[LDA (VWN)] Ta2WB6 in R-3m: DOS near E_F (about ±0.4 eV) = 0.355 states/eV per atom
[GGA-PBEsol] Sr2CoO2Cl2 in I4/mmm, H_i⁰ center, 35 atoms per supercell: DOS near E_F (about ±0.4 eV) = 0.378 states/eV per atom, spin polarization near E_F = -78.65 %, total spin moment per cell = 11 Bohr magnetons, largest local spin magnetic moment μ_spin = 2.041 Bohr magnetons
[HSE] AgSnBi in R-3m, neutral Ag-on-Sn antisite, 24-atom cell: DOS near E_F (about ±0.4 eV) = 0.201 states/eV per atom
[GGA-PBEsol] Cu2PS4 in I-42m, Sb_P center, 1 of 8 replaced: DOS near E_F (about ±0.4 eV) = 0.646 states/eV per atom
[r²SCAN] Pt2Se3Te in C2/m, Cr_Pt center (next to 5 Se and 1 Te), 1 of 12 replaced: DOS near E_F (about ±0.4 eV) = 0.193 states/eV per atom, spin polarization near E_F = 2.24 %, total spin moment per cell = 2.945 Bohr magnetons, largest local spin magnetic moment μ_spin = 3.005 Bohr magnetons
[MGGAC] Pd8Al in I4/mmm: DOS near E_F (about ±0.4 eV) = 0.960 states/eV per atom
[r²SCAN] Sc3Ti5N8 in R-3m, v_N⁰ center (next to 3 Sc and 3 Ti), 32 atoms per supercell: DOS near E_F (about ±0.4 eV) = 0.362 states/eV per atom
[r²SCAN] AgCu3In in P-1, Cu_In⁰ center, 30 atoms per supercell: DOS near E_F (about ±0.4 eV) = 0.297 states/eV per atom
[HSE] Hf3Zr3CN3 in P1: DOS near E_F (about ±0.4 eV) = 0.402 states/eV per atom
[vdW-DF-cx] Ca2MgAu3Al4 in C222, Ga_Al center (site 1 of 3), 1 of 12 replaced: DOS near E_F (about ±0.4 eV) = 0.490 states/eV per atom
[optPBE-vdW] La2WMoC3 in Cm, B_C center (next to 1 Mo and 1 W), 16.7% B-doped: DOS near E_F (about ±0.4 eV) = 0.552 states/eV per atom
[HSE12s] cubic perovskite SrFeO3 in Pm-3m, Ge substituting for Fe, 25% Ge: DOS near E_F (about ±0.4 eV) = 0.096 states/eV per atom, spin polarization near E_F = 85.24 %, total spin moment per cell = 12 Bohr magnetons, largest local spin magnetic moment μ_spin = 3.881 Bohr magnetons
[rMS-RPBEl] V3Mo3B4 in C2, Cr_V center (6-fold site), 1 of 9 replaced: DOS near E_F (about ±0.4 eV) = 0.453 states/eV per atom
[r²SCAN] ZnSn2 in Fm-3m, Cu substituting for Zn, 1 in 8 (remark: doubtful): DOS near E_F (about ±0.4 eV) = 0.301 states/eV per atom
[optB88-vdW] B11 TiAu: DOS near E_F (about ±0.4 eV) = 0.641 states/eV per atom
[WC] TiIrPt2 in P4/mmm, Au substituting for Pt, 1 in 16: DOS near E_F (about ±0.4 eV) = 0.508 states/eV per atom
[TPSS] LaCo2B2 in I4/mmm: DOS near E_F (about ±0.4 eV) = 0.441 states/eV per atom
[SCAN] Sn3Ge2 in C2: DOS near E_F (about ±0.4 eV) = 0.103 states/eV per atom
[vdW-DF-cx] HfPtSe2Te2 in P-3m1: DOS near E_F (about ±0.4 eV) = 0.222 states/eV per atom
[GGA-PBEsol] Ca3Zn8In3 in C2/m, neutral In vacancy (12-fold site), 28-atom cell: DOS near E_F (about ±0.4 eV) = 0.460 states/eV per atom
[r²SCAN] Ba3Ni2O6 in I4/mmm, Pt_Ni center, 1 of 8 replaced (remark: doubtful: the run may have ended in a false, metastable or unconverged electronic or spin state): DOS near E_F (about ±0.4 eV) = 0.542 states/eV per atom, spin polarization near E_F = 15.03 %, total spin moment per cell = 7.48 Bohr magnetons, largest local spin magnetic moment μ_spin = 1.226 Bohr magnetons
[r2SCAN+D3(BJ)] Ca2MgPt4Ge3 in C222, v_Ca⁰ center, 30 atoms per supercell: DOS near E_F (about ±0.4 eV) = 0.453 states/eV per atom
[optB88-vdW] Pd2BiTe3 in P-3m1: DOS near E_F (about ±0.4 eV) = 0.481 states/eV per atom
[GGA-PBEsol] Y8SiSe3S4 in R-3m: DOS near E_F (about ±0.4 eV) = 0.363 states/eV per atom